Computed values

| crystal | symmetry | case | theory | remark | result |
|---|---|---|---|---|---|
| (2×1)-reconstructed Si(100) surface with each dimer capped by one OH and one H and all OH on the same side of the row | - | band of the O-H stretch of OH bonded to Hf and Si (one mode per cell) at the reacting site after the step O-H* + HfCl4 → O-HfCl3* + HCl, simulation cell of 1.2 nm² | r²SCAN+rVV10 | the product may have lower forms | vibrational frequency in the harmonic approximation 3684 cm^-1; Morse-estimated fundamental ν_01 3492 cm^-1; harmonic wavenumber with deuterium substituted for hydrogen 2681 cm^-1 |
| alpha-quartz silicon dioxide | P3₂21 | boron at an interstitial site, charge -1, C1 symmetry, local vibrational mode: the highest of 2, mainly a stretch of O-B | PBEsol at r²SCAN's lattice | its lab check passed, but had no case like this | vibrational frequency in the harmonic approximation 1458 cm^-1 |